With PET-OMat-S+D3(BJ) (machine-learned potential), we obtain for chalcostibite copper antimony disulphide ((001) biaxial strain, ε = -0.8%) a lowest zone-centre optic mode frequency (negative when imaginary) of 26.68 1/cm.
Calculations on monoclinic B2ClBr5 in Pm (at 8 gigapascals) with HSE06+D3 yield a lowest zone-centre optic mode frequency (negative when imaginary) of 61.78 1/cm.
Calculations on hexagonal YFI2 in P63/mmc with HSE06+D3 yield a lowest zone-centre optic mode frequency (negative when imaginary) of 11.52 1/cm.
Calculations on rhombohedral InGaAl2N4 in R3m with DFT (PBEsol) yield a lowest zone-centre optic mode frequency (negative when imaginary) of 83.92 1/cm, a lattice thermal conductivity at 300 K, averaged over x, y and z of 63.87 W/m·K, a κL perpendicular to c at 300 K of 82.69 W/m·K and an isotropic average of the lattice thermal conductivity tensor at 300 K in the absence of isotopic disorder of 65.68 W/m·K.
Calculations on orthorhombic VRh in Cmmm (+1.6% uniaxial deformation along [001], cell otherwise fixed) with SevenNet-l3i5 (machine-learned potential) yield a lowest zone-centre optic mode frequency (negative when imaginary) of 68.12 1/cm.
Calculations on tetragonal YPt3P in P4mm ((001) biaxial strain, ε = -2%) with PET-MAD-S 1.6 (machine-learned potential) yield a lowest zone-centre optic mode frequency (negative when imaginary) of 76.96 1/cm.
With r2SCAN meta-GGA, we obtain for cubic Zr4BN3 in Pm-3m a lowest zone-centre optic mode frequency (negative when imaginary) of 202.5 1/cm.
With r2SCAN meta-GGA, we obtain for monoclinic Ga3BNAs3 in Cm a lowest zone-centre optic mode frequency (negative when imaginary) of 66.76 1/cm.
With r2SCAN meta-GGA, we obtain for tetragonal yttrium oxytelluride in I4/mmm a lowest zone-centre optic mode frequency (negative when imaginary) of 66.41 1/cm.
With MACE-MPA-0 (machine-learned potential), we obtain for monoclinic LaThN2I in P21/m (at 2 gigapascals) a lowest zone-centre optic mode frequency (negative when imaginary) of 40.49 1/cm.
With HSE06 hybrid DFT, we obtain for tetragonal Ag4SnSb in P4/mmm ((110) plane strained biaxially by +1.5%, remaining dimensions unchanged) a lowest zone-centre optic mode frequency (negative when imaginary) of 39.63 1/cm.
With DFT (PBEsol), we obtain for tetragonal Rh2CuSi2 in P4/mbm a lowest zone-centre optic mode frequency (negative when imaginary) of 38.91 1/cm and an electronic mean free path ℓ at 300 K of 8.840 nm.
Calculations on trigonal Ga3AlAs2Sb2 in P3m1 ((11-20) biaxial strain, ε = -3%) with optPBE-vdW yield a lowest zone-centre optic mode frequency (negative when imaginary) of 31.80 1/cm.
With r2SCAN meta-GGA, we obtain for rhombohedral Ba2RhPd in R3m (uniaxial [1-100] strain of +1.5%) a lowest zone-centre optic mode frequency (negative when imaginary) of 47.56 1/cm.
With MACE-MPA-0 (machine-learned potential), we obtain for tetragonal CaAg4Zn2 in I4/mmm a lowest zone-centre optic mode frequency (negative when imaginary) of 44.93 1/cm.
With r2SCAN meta-GGA, we obtain for HfZrRu2Sb2 in P-4m2 (-1.2% uniaxial strain along [110]) a lowest zone-centre optic mode frequency (negative when imaginary) of 88.93 1/cm.
With MACE-MPA-0 (machine-learned potential), we obtain for triclinic WRu2 in P-1 (remark: doubtful) a lowest zone-centre optic mode frequency (negative when imaginary) of 18.02 1/cm.
With PET-OMat-S+D3(BJ) (machine-learned potential), we obtain for tetragonal oxygen difluoride in I41/amd (at 0.5 gigapascals) a lowest zone-centre optic mode frequency (negative when imaginary) of -27.61 1/cm.
With DFT (PBEsol), we obtain for γ′-Pt3Al ((001) biaxial strain, ε = -3.6%) a lowest zone-centre optic mode frequency (negative when imaginary) of 101.2 1/cm.
Calculations on tetragonal calcium thioaluminate in I422 with HSE06 hybrid DFT yield a lowest zone-centre optic mode frequency (negative when imaginary) of 66.23 1/cm.
Calculations on hexagonal Au3Ag2In in P-6m2 with PET-OMat-S (machine-learned potential) yield a lowest zone-centre optic mode frequency (negative when imaginary) of 32.21 1/cm.
Calculations on scheelite-type lanthanum orthoarsenate with PET-OMAD-S (machine-learned potential) yield a lowest zone-centre optic mode frequency (negative when imaginary) of 35.31 1/cm.
With r2SCAN meta-GGA, we obtain for rhombohedral Rb4SnP2 in R-3m a lowest zone-centre optic mode frequency (negative when imaginary) of -197.8 1/cm.
With DFT-LDA, we obtain for trigonal RbMgBiBr6 in P312 (in the CsMgBiBr6 lattice) a lowest zone-centre optic mode frequency (negative when imaginary) of 27.31 1/cm.